First-principles data

ZnInGaO4 in R3m, Sn on Zn's site / DFT-HSE06 / distance from the Sn atom to its nearest neighbour, O (charge +2) 1.97 Å / displacement of the Sn atom from the lattice site (charge +2) 0.08 Å
Dy2O3 in Ia-3, Sn on Dy's site, on the 8a site with 6 O neighbours at a mean 2.28 Å / DFT-r2SCAN / distance from the Sn atom to its nearest neighbour, O (charge +1) 2.12 Å / displacement of the Sn atom from the lattice site (charge +1) 0.00 Å
rutile TiO2, Sn atom occupying a Ti lattice site / DFT-r2SCAN (remark: this charge state isn't settled) / distance from the Sn atom to its nearest neighbour, O (charge +1) 2.03 Å / displacement of the Sn atom from the lattice site (charge +1) 0.01 Å
Si2ON2 in Cmc21, Sn on Si's site / DD-RSH-CAM (remark: this charge state isn't settled) / distance from the Sn atom to its nearest neighbour, O (charge +1) 1.92 Å / displacement of the Sn atom from the lattice site (charge +1) 0.15 Å / distance from the Sn atom to its nearest neighbour, O (charge 0) 1.89 Å / displacement of the Sn atom from the lattice site (charge 0) 0.12 Å / distance from the Sn atom to its nearest neighbour, N (charge -2) 2.04 Å / displacement of the Sn atom from the lattice site (charge -2) 0.56 Å